r²SCAN gives Y$_{2}$Au$_{3}$InAl$_{4}$ [P-4m2] an unscreened free-electron (Drude) plasma energy of 5.04 eV, a minimum Drude plasma frequency over polarization directions of 3.68 eV, a first (lowest) plasmon energy of 13.61 eV, an absorptance averaged over the solar spectrum in the opaque limit of 42 %, a T$_{lum}$ (film thickness 10 nm) of 26 % and a hyperbolic spectral bandwidth Δ(ħω) of 0.00 eV.